Within r²SCAN, hexagonal La<sub>5</sub>Si<sub>3</sub>O<sub>13</sub>(10-10) in P6<sub>3</sub>/m is found to have an E<sub>vac</sub> − E<sub>VBM</sub> of 4.09 eV.
Within r²SCAN, monoclinic scandium tantalate(001) in C2/m is found to have an E<sub>vac</sub> − E<sub>VBM</sub> of 6.97 eV.
Within r2SCAN+rVV10, the (10-12) surface of Y2ScN3 in P-3m1 is found to have an E<sub>vac</sub> − E<sub>VBM</sub> of 3.42 eV.
hexagonal CsZnBi(11-22) in P-6m2 was studied in RPBE, where its E<sub>vac</sub> − E<sub>VBM</sub> equals 3.07 eV.
Within r²SCAN, the (10-10) surface of ScHfTaO6 in P321 is found to have an E<sub>vac</sub> − E<sub>VBM</sub> of 7.58 eV.
orthorhombic Cs<sub>2</sub>CeO<sub>3</sub>(110) in Cmc2<sub>1</sub> was studied in r²SCAN, where its E<sub>vac</sub> − E<sub>VBM</sub> equals 3.11 eV.
Within r2SCAN+rVV10, monoclinic copper diphosphide(100) in P2<sub>1</sub>/c is found to have an E<sub>vac</sub> − E<sub>VBM</sub> of 4.24 eV.
Within r²SCAN, the (10-14) surface of MgAl2As2 in R-3m is found to have an E<sub>vac</sub> − E<sub>VBM</sub> of 3.91 eV.
Within r²SCAN, the (101) surface of Tl2TiO3 in Pnma is found to have an E<sub>vac</sub> − E<sub>VBM</sub> of 4.75 eV.
Within r²SCAN, the (103) surface of Na3Sr2SbO6 in Fddd is found to have an E<sub>vac</sub> − E<sub>VBM</sub> of 4.13 eV.
Within r2SCAN+rVV10, rhombohedral CdAlSbTe(11-20) in R3m is found to have an E<sub>vac</sub> − E<sub>VBM</sub> of 5.31 eV.
Within r²SCAN, trigonal Sr<sub>2</sub>H<sub>2</sub>Te(01-11) in P-3m1 is found to have an E<sub>vac</sub> − E<sub>VBM</sub> of 4.54 eV.